Compound & Symmetry & Method & Bulk modulus B$_0$ [GPa] \\
\hline
Nb$_2$Ni$_3$B$_2$ & Cmmm, orthorhombic & r2SCAN meta-GGA & 245 \\
Sc$_6$Ru$_5$Cu & Immm, orthorhombic & r2SCAN meta-GGA & 141 \\
Sr3P2 & I-42d & r²SCAN+rVV10 & 38 \\
SmZnSn & P6$_3$/mmc, hexagonal & r2SCAN meta-GGA & 69 \\
ZrCo$_3$Si$_2$ & P6/mmm, hexagonal & r2SCAN meta-GGA & 220 \\
Ba2Sb2As & Immm & r²SCAN+rVV10 & 42 \\
Sc$_3$Rh$_4$Ga$_2$ & P$\bar{3}$m1, trigonal & r2SCAN meta-GGA & 142 \\
Sr$_2$NiZn & R3m, rhombohedral & r²SCAN+rVV10 & 26 \\
Hf$_4$CrZn$_3$ & P4/mmm, tetragonal & r2SCAN meta-GGA & 125 \\
Ba$_2$PtRhN$_2$ & Pmmm, orthorhombic & r2SCAN meta-GGA & 100 \\
Mg5Ag4Au & P4/mmm & r2SCAN meta-GGA & 75 \\
VMnAs$_2$ & P$\bar{3}$m1, trigonal & r2SCAN meta-GGA & 90 \\
Sr$_2$FeO$_3$F & P4/nmm, tetragonal & r²SCAN+U & 109 \\
Sc$_3$Rh$_2$Zn & P4/mmm, tetragonal & r2SCAN meta-GGA & 118 \\
Y4Co3Ga16 & P4/mmm & r2SCAN meta-GGA & 97 \\
YMnCoC$_2$ & I$\bar{4}$m2, tetragonal & r2SCAN meta-GGA & 163 \\
MoCr$_2$Ir$_5$ & Fmm2, orthorhombic & r2SCAN meta-GGA & 294 \\
MnIn$_2$TeO$_8$ & Cmmm, orthorhombic & r²SCAN+U & 178 \\
Rb$_4$HgAs$_2$ & R$\bar{3}$m, rhombohedral & r²SCAN+rVV10 & 16 \\
Ca$_2$PF & Pmmn, orthorhombic & r2SCAN meta-GGA & 60 \\
HoAgSe$_2$ & P2$_1$2$_1$2$_1$, orthorhombic & r2SCAN meta-GGA & 58 \\
π-Mg$_3$FeAl$_9$Si$_5$ & - & r2SCAN meta-GGA & 90 \\
Y$_4$Pd$_2$Cu & R$\bar{3}$m, rhombohedral & r2SCAN meta-GGA & 73 \\
NiMn(SeO$_4$)$_2$ & P$\bar{3}$m1, trigonal & r²SCAN+U & 95 \\